Computed values

PET-OMat-S (machine-learned potential) gives the Ge(P) defect in In4NPAs2 in Pmm2 (substitution level 1/4) a substitutional energy of 1.22 eV.

r2SCAN+rVV10 predicts that the Mn(Cr) defect in HfCrCN in Cm (substitution level 1/8) (remark: doubtful: it includes the strain energy of another functional's geometry) has a substitutional energy of 0.71 eV.

r²SCAN gives the Mn(Co) defect in SnCo2La5 in Fmmm (substitution level 1/8) (remark: doubtful: it includes the strain energy of another functional's geometry) a substitutional energy of 0.16 eV.

r2SCAN+D3(BJ)-ATM predicts that Cl substituting for O (6-fold site) in Ca4O3F2 in C2/m (1 in 9) has a substitutional energy of 3.51 eV.